Task: estimate the hybrid DFT (HSE06) result for BaPdZn2 [R-3m, #166].
Answer: elastic Debye temperature θ_D 174.0 K

Task: estimate the hybrid DFT (HSE06) result for RhNiZn2 [P4/mmm].
Answer: elastic Debye temperature θ_D 404.9 K

Q: What does DFT (PBEsol) give for NiCuIn [Amm2, #38]?
A: The elastic Debye temperature θ_D is 324.8 K.

Task: estimate the hybrid DFT (HSE06) result for HfCuGa2 [P4/mmm].
Answer: elastic Debye temperature θ_D 356.6 K